Computed values

[DFT (PBE)] RuTiSr2O6 (I4/m), (001)-plane biaxial strain: +2.4%: lattice strain perpendicular to the (001) planes = -1.551 %
[DFT (PBEsol)] Tl2Sc3La3C2 (P-4m2), (001)-plane biaxial strain: +3%: lattice strain perpendicular to the (001) planes = -1.561 %
[DFT-LDA] ordered InP0.5As0.5 (P-4m2), (001)-plane biaxial strain: -1%: lattice strain perpendicular to the (001) planes = 1.119 %
[DFT (PBE)] SnZnLi2Se4 (I-4), (001)-plane biaxial strain: -1%: lattice strain perpendicular to the (001) planes = 1.186 %
[DFT (PBEsol)] ZrCo2Si2 (I4/mmm), (001)-plane biaxial strain: -2%: lattice strain perpendicular to the (001) planes = 1.498 %
[DFT (r2SCAN)] MoWGeSi3 (P4mm), (001)-plane biaxial strain: +1%: lattice strain perpendicular to the (001) planes = -0.351 %
[DFT (r2SCAN)] ZrNbO4 (P-4m2), -1.5% biaxial strain in the (001) plane: lattice strain perpendicular to the (001) planes = 0.840 %
[DFT (PBEsol)] tetragonal perovskite TaSrNO2, (001)-plane biaxial strain: +1.2%: lattice strain perpendicular to the (001) planes = -0.540 %